crystal, symmetry, case, theory, remark, result
monoclinic HfO2, -, "complex formed by C replacing O and H at an interstitial site (C_O–H_i), O site with Hf coordination number 4 and average bond distance 2.20 Å, supercell moment 1 μB for charge -2, 0 μB for charge -3", HSE06 hybrid DFT, one charge is never the lowest (negative U); the pair isn't bound at some charges; such energies were too low in their lab check, "vertical emission energy for recombination of a conduction band electron with the defect in charge state -2 1.58 eV; vertical excitation energy from the defect level to the CBM, initial charge state -3 3.52 eV"
β-Ga2O3, "C2/m, No. 12", "missing O atom (v_O), on O bonded to 3 Ga at 1.91 Å on average, magnetization 1 μB per cell at charge +1 and 0 μB per cell at charge 0, not the lowest-energy form at charge 0", r2SCAN meta-GGA, one charge is never the lowest (negative U); such energies were too low in their lab check, "vertical emission energy for recombination of a conduction band electron with the defect in charge state +1 0.06 eV; vertical excitation energy from the defect level to the CBM, initial charge state 0 2.39 eV"
beta-N4Si3, -, "Os replacing Si (Os_Si), spin-polarized, total moment 1 μB at charge state +1 and 0 μB at charge state 0", HSE06 hybrid DFT, such energies were too low in their lab check, "vertical emission energy for recombination of a conduction band electron with the defect in charge state +1 3.56 eV; vertical excitation energy from the defect level to the CBM, initial charge state 0 4.92 eV; vertical emission energy for radiative hole capture at charge state 0 0.85 eV; vertical photoionisation energy for hole release from charge state +1 2.21 eV"
α-Al2O3, -, "Br replacing O (Br_O), total magnetic moment 1 μB for q = +4 and 2 μB for q = +3, metastable configuration at q = +3", HSE06 hybrid DFT, it has rearranged away from the named sites; one charge is never the lowest (negative U); the spin is unsure; an unsure charge correction; such energies were too low in their lab check, vertical emission energy for recombination of a conduction band electron with the defect in charge state +4 4.41 eV; vertical photoionisation energy for hole release from charge state +4 3.70 eV
GaInO4Zn, "P2/m, No. 10", "N replacing O (N_O), ordered-cation model, O site with local environment Ga×2, Zn×2, mean 1.99 Å, N↑ − N↓ equivalent to 2 μB at q = +3 and 1 μB at q = +2", HISS, one charge is never the lowest (negative U); the spin is unsure; an unsure charge correction; such values missed their lab check, "vertical emission energy for recombination of a conduction band electron with the defect in charge state +3 0.69 eV; vertical excitation energy from the defect level to the CBM, initial charge state +2 4.01 eV; vertical photoionisation energy for hole release from charge state +3 3.35 eV"
quartz (O2Si), "P3221, No. 154", "C at an interstitial site (C_i), spin-polarized, total moment 0 μB at charge state 0 and 1 μB at charge state -1", DD-r2SCAN, such values missed their lab check, "vertical emission energy for recombination of a conduction band electron with the defect in charge state 0 1.46 eV; vertical excitation energy from the defect level to the CBM, initial charge state -1 5.61 eV; vertical emission energy for radiative hole capture at charge state -1 4.97 eV; vertical photoionisation energy for hole release from charge state 0 9.12 eV"
monoclinic O2Zr, -, "Os replacing Zr (Os_Zr), spin-polarized, total moment 1 μB at charge state +3 and 2 μB at charge state +2", HSE06 hybrid DFT, such energies were too low in their lab check, vertical emission energy for recombination of a conduction band electron with the defect in charge state +3 3.70 eV
wurtzite GaN, P63mc, "Li on Ga's site, net spin 2 μB at charge 0 and 1 μB at charge -1", r2SCAN meta-GGA, such energies were too low in their lab check, vertical emission energy for recombination of a conduction band electron with the defect in charge state 0 1.85 eV; vertical photoionisation energy for hole release from charge state 0 0.52 eV